DFT-LDA predicts that ordered AlP₀.₇₅As₀.₂₅ (space group Amm2) (remark: without LO-TO splitting) has a top zone-centre optical mode of 435 1/cm.
r²SCAN gives cubic boron phosphide (-3% biaxial strain in the (110) plane, other dimensions held) an energy relative to the unstrained structure of 32.71 meV/atom and an average in-plane normal stress (+ tensile, − compressive) of -15.73 GPa.
GGA-PBEsol predicts that IrZrLiSi (space group F4̄3m) has a lowest zone-centre optic mode frequency (negative when imaginary) of 193.0 1/cm, an average electronic part of the relative permittivity of 16.55, a long-wavelength refractive index n_∞ averaged over polarisation directions of 4.069 and a birefringence (n_e − n_o) of 0.000.
r²SCAN predicts that Pt₆FeMn₂Mg₃ (space group Cmmm) (remark: not the ground state) has a mean interatomic distance between manganese and its 12 nearest neighbouring atoms of 2.763 Å.
PET-OMat-S (machine-learned potential) predicts that Pt₈Ta (space group I4/mmm) (-1.6% uniaxial strain along [100]) (remark: without LO-TO splitting) has a top zone-centre optical mode of 176 1/cm.
AM05 predicts that NaRbSe (space group P4/nmm) has a calculated smallest direct gap of 2.053 eV.
HSE gives ordered Cs₁.₅Na₀.₅WO₄ (space group P3̄m1) a Γ-point frequency of the computational cell's topmost phonon branch of 960.8 1/cm.
MACE-MPA-0 (machine-learned potential) predicts that AlFe₄Ge₃ (space group Im3̄m) has an E_form of -0.08 eV/atom.
r2SCAN+SOC gives La4Ag3Zn (space group P4/mmm) (at 8 GPa) a volume of 24.3 Å^3/atom.
MGGAC predicts that CuNaSe (space group Cmcm) has a calculated electronic band gap of 1.96 eV.
r²SCAN predicts that Al₄CuPtTi₂ (space group Amm2) has an E_form of -0.56 eV/atom.
r²SCAN predicts that ZrNi2Si2 (space group I4/mmm) (+1.5% uniaxial strain along [001]) has a phonon-limited basal-plane resistivity at 300 K of 16.24 micro-ohm cm, a c-axis resistivity due to electron-phonon scattering at 300 K of 8.710 micro-ohm cm, a dimensionless electron–phonon coupling λ_el-ph of 0.289 and an electronic MFP λ_e (T = 300 K) of 8.573 nm.
r²SCAN gives ZnRh₂Co (space group P4/mmm) an E_form of -0.23 eV/atom.
r²SCAN predicts that LaAg₂As₂ (space group P3̄m1) has a volume of 23.3 Å^3/atom.
PET-OMat-S (machine-learned potential) gives IrV₂C (space group R3m) (+1% uniaxial strain along [11-20]) a volume of 11.7 Å^3/atom.
GGA-PBEsol gives Ni₅GeSn (space group P4/mmm) (remark: without LO-TO splitting) a top zone-centre optical mode of 290 1/cm.
rVV10 predicts that H₄SnP₂F₂ (space group C2/m) (-3% biaxial strain in the (001) plane, other dimensions held) has a calculated smallest direct gap of 1.186 eV.
r²SCAN predicts that ordered CuGa₀.₅Al₀.₅S₁.₅Se₀.₅ (space group P1) (on the lattice of Cu2InAlS3Se) has a mean nearest-neighbour (NN) spacing of 2.339 Å and an average nearest-neighbor distance at the 4-coordinate Ga site of 2.370 Å.
GGA-PBEsol gives SnZnCu₂O₄ (space group C2/m) a Debye temperature from elastic wave velocities of 366.5 K.
GGA-PBEsol gives GaIn₂N₃ (space group P3̄m1) (-0.75% uniaxial strain along [0001]) a calculated electronic band gap of 0.43 eV.
r²SCAN gives Pb₅C₂Ge₃ (space group Cm) a volume of 26.1 Å^3/atom.
SOGGA predicts that NiAg₄ (space group C2/m) has a density of states within about 0.4 eV of the Fermi energy of 0.616 states/eV per atom.
HSE03 predicts that CdScLaLi (space group F4̄3m) has a density of states within about 0.2 eV of the Fermi energy of 1.113 states/eV per atom, an average Fermi velocity of 2.730 10⁵ m/s, a G_VRH of 20.60 GPa, a Young's modulus (Voigt–Reuss–Hill average) of 53.51 GPa, a C11 of 61.33 GPa and a C12 of 35.92 GPa.
PET-OMAD-S (machine-learned potential) predicts that InAu₂Ca (space group P4/mmm) has a C44 of 26.02 GPa, a ν (Hill average) of 0.361, a polycrystalline longitudinal sound velocity of 3.006 km/s, a transverse elastic wave velocity in the polycrystal of 1.401 km/s and a Debye temperature from elastic wave velocities of 170.7 K.
r²SCAN predicts that Ca₂LiNS (space group P4/mmm) has a lattice constant a of 4.757 Å, a length of lattice vector c of 3.903 Å, a density of 2.504 g/cm³ and a mean nearest-neighbour (NN) spacing of 2.347 Å.
GGA-PBEsol gives Rb₂KF₃ (space group I4/mmm) a volume of 28.6 Å^3/atom.
B3PW91 predicts that Mo₃S₂SeTe₃ (space group Cm) has a calculated smallest direct gap of 2.178 eV.
r²SCAN predicts that ordered CuAlS₁.₅Te₀.₅ (space group C2) (+2.25% biaxial strain in the (100) plane, other dimensions held) has a lowest zone-centre optic mode frequency (negative when imaginary) of 67.44 1/cm, an average electronic part of the relative permittivity of 6.674 and a long-wavelength refractive index n_∞ averaged over polarisation directions of 2.583.
DFT-LDA gives CdCu₂GeSe₃Te (space group Cm) (-0.5% uniaxial strain along [010]) an energy relative to the unstrained structure of 0.122 meV/atom and a σ (uniaxial, tension positive) of -0.340 GPa.
PBEsol+DMFT predicts that CoLaBaS₄ (space group I4mm) has a calculated electronic band gap of 0.00 eV.
r2SCAN+rVV10 gives AlNiRuMn (space group F4̄3m) (+1.5% uniaxial strain along [001]) a volume of 12.6 Å^3/atom.
PBEsol+DMFT gives In₆Ni (space group P4/mmm) a maximum dynamically screened moment of a d shell in the paramagnetic state of 0.054 Bohr magnetons, a maximum equal-time d-shell moment of 0.943 Bohr magnetons and a quasi-particle mass in units of the bare band mass of 1.075.